* cubic TiN [Fm-3m, #225], vacancy-mediated osmium diffusion, on Ti's site, paired with a vacancy of Ti: optB86b-vdW on r2SCAN geometries (remark: not checked against measurements) E<sub>b</sub>(solute–vacancy), with E<sub>b</sub> > 0 for attraction 0.32 eV
* NbC [Fm-3m], Ir migration by the vacancy mechanism, on C's site, paired with a vacancy of C: optB86b-vdW on r2SCAN geometries (remark: not checked against measurements) E<sub>b</sub>(solute–vacancy), with E<sub>b</sub> > 0 for attraction 0.02 eV
* cubic Al<sub>3</sub>Sc [Pm-3m, #221], vacancy-mediated osmium diffusion, on Al's site, paired with a vacancy of Al: RPBE on r2SCAN geometries (remark: not checked against measurements) E<sub>b</sub>(solute–vacancy), with E<sub>b</sub> > 0 for attraction 0.03 eV
* V2AlC [P63/mmc], Cd migration by the vacancy mechanism, on Al's site, paired with a vacancy of Al: DFT-r2SCAN (remark: not checked against measurements) E<sub>b</sub>(solute–vacancy), with E<sub>b</sub> > 0 for attraction 0.02 eV
* cubic RuSi [Pm-3m, #221], vacancy-mediated tantalum diffusion, on Si's site, paired with a vacancy of Si: optB86b-vdW on r2SCAN geometries (remark: not checked against measurements; may not be converged with the cell's size) E<sub>b</sub>(solute–vacancy), with E<sub>b</sub> > 0 for attraction 0.37 eV
* RuAl [Pm-3m], Os migration by the vacancy mechanism, on Ru's site, paired with a vacancy of Ru: optB86b-vdW on r2SCAN geometries (remark: not checked against measurements) E<sub>b</sub>(solute–vacancy), with E<sub>b</sub> > 0 for attraction 0.00 eV
* hexagonal MoP [P-6m2, #187], vacancy-mediated tin diffusion, on P's site, paired with a vacancy of P: DFT-r2SCAN (remark: not checked against measurements) E<sub>b</sub>(solute–vacancy), with E<sub>b</sub> > 0 for attraction 0.09 eV
* ZrN [Fm-3m], Os migration by the vacancy mechanism, on N's site, paired with a vacancy of N: optB86b-vdW on r2SCAN geometries (remark: not checked against measurements) E<sub>b</sub>(solute–vacancy), with E<sub>b</sub> > 0 for attraction 0.03 eV
* cubic RhAl [Pm-3m, #221], vacancy-mediated calcium diffusion, on Al's site, paired with a vacancy of Al: RPBE on r2SCAN geometries (remark: not checked against measurements) E<sub>b</sub>(solute–vacancy), with E<sub>b</sub> > 0 for attraction -0.05 eV
* Ti2CN [I41/amd], In migration by the vacancy mechanism, an ordered alloy, on Ti's site, paired with a vacancy of Ti: PBEsol on r2SCAN geometries (remark: not checked against measurements) E<sub>b</sub>(solute–vacancy), with E<sub>b</sub> > 0 for attraction 0.14 eV
* TaN [P-62m], Zr migration by the vacancy mechanism, on Ta's site, paired with a vacancy of Ta: RPBE on r2SCAN geometries (remark: not checked against measurements; may not be converged with the cell's size) E<sub>b</sub>(solute–vacancy), with E<sub>b</sub> > 0 for attraction -0.17 eV
* trigonal Ni<sub>2</sub>Al<sub>3</sub> [P-3m1, #164], vacancy-mediated platinum diffusion, on Ni's site, paired with a vacancy of Ni: PBEsol on r2SCAN geometries (remark: not checked against measurements) E<sub>b</sub>(solute–vacancy), with E<sub>b</sub> > 0 for attraction 0.09 eV